First-principles data

TlFeMo2O8 in P-3; r2SCAN+U+rVV10; mean surface energy of the equilibrium shape 0.44 J/m²; flatness of the equilibrium shape 1.882; elongation of the equilibrium shape 1; sphericity of the equilibrium shape 0.86; formation energy of a 5 nm particle -1.698 eV per atom